First-principles data

## homogeneous gas reaction RuCl4 + CH3 → RuCl3 + CH3Cl (abstraction route)
transition-state theory with Eckart tunneling on PBE0-D3(BJ)//ωB97X-D3(BJ) results
remark: not checked against measurements; a ground state's spin is unsure; needs a change of spin, so may be far slower; another path, which needs no crossing of spins, may set the rate; overstated, as the saddle lies below the reactants
log10 k at 100 °C (quartet path, high-pressure limit, k in cm³ molecule⁻¹ s⁻¹): -9.2
log10 k at 200 °C (quartet path, high-pressure limit, k in cm³ molecule⁻¹ s⁻¹): -9.2
log10 k at 300 °C (quartet path, high-pressure limit, k in cm³ molecule⁻¹ s⁻¹): -9.2
log10 k at 400 °C (quartet path, high-pressure limit, k in cm³ molecule⁻¹ s⁻¹): -9.3

## gas-phase ligand exchange via proton transfer HfI4 + (CH3)2NNH2 → Hf(CH3N(CH3)NH)I3 + HI
transition-state theory with Eckart tunneling on PBE0-D3(BJ)//ωB97X-D3(BJ) results
remark: the same calculation in ωB97M-V missed its lab check on rates
common logarithm of the high-pressure limiting rate coefficient in cm³ molecule⁻¹ s⁻¹ at 100 °C: -15.1
common logarithm of the high-pressure limiting rate coefficient in cm³ molecule⁻¹ s⁻¹ at 200 °C: -15.1
common logarithm of the high-pressure limiting rate coefficient in cm³ molecule⁻¹ s⁻¹ at 300 °C: -15.1
common logarithm of the high-pressure limiting rate coefficient in cm³ molecule⁻¹ s⁻¹ at 400 °C: -15.1

## the gas-phase addition MoO2Br2 + HBr → MoO(OH)Br3
transition-state theory with Eckart tunneling on r2SCAN-D4//ωB97X-D3(BJ) results
remark: not checked against measurements; part of the path wasn't followed, so the barrier may be higher; may be far slower at low pressure
common logarithm of the high-pressure limiting rate coefficient in cm³ molecule⁻¹ s⁻¹ at 100 °C: -19.4
common logarithm of the high-pressure limiting rate coefficient in cm³ molecule⁻¹ s⁻¹ at 200 °C: -18.2
common logarithm of the high-pressure limiting rate coefficient in cm³ molecule⁻¹ s⁻¹ at 300 °C: -17.4
common logarithm of the high-pressure limiting rate coefficient in cm³ molecule⁻¹ s⁻¹ at 400 °C: -16.8

## the gas-phase ligand exchange Ti(N(CH3)2)4 + BCl3 → Ti(N(CH3)2)3Cl + BCl2N(CH3)2
transition-state theory with Eckart tunneling on PBE0-D3(BJ)//ωB97X-D3(BJ) results
remark: not checked against measurements; in ωB97M-V at 300 °C it's limited by collisions, so only an upper bound; overstated, as the saddle lies below the reactants
common logarithm of the high-pressure limiting rate coefficient in cm³ molecule⁻¹ s⁻¹ at 100 °C: -9.6
common logarithm of the high-pressure limiting rate coefficient in cm³ molecule⁻¹ s⁻¹ at 200 °C: -9.5
common logarithm of the high-pressure limiting rate coefficient in cm³ molecule⁻¹ s⁻¹ at 300 °C: -9.5
common logarithm of the high-pressure limiting rate coefficient in cm³ molecule⁻¹ s⁻¹ at 400 °C: -9.5